Simulation summary

Within PET-OMat-S (machine-learned potential), NiZnAs2Te2 (Pmn21, orthorhombic) (remark: doubtful: it relaxed to a cell whose proportions differ from the given one's by over 8%) is found to have a G_VRH of 12.72 GPa, an isotropic Young's modulus in the Voigt–Reuss–Hill (VRH) scheme of 35.04 GPa, a ν_VRH of 0.378, a longitudinal wave velocity of the polycrystalline aggregate of 3.395 km/s, a polycrystalline transverse sound velocity of 1.506 km/s and a Debye temperature from elastic wave velocities of 170.6 K.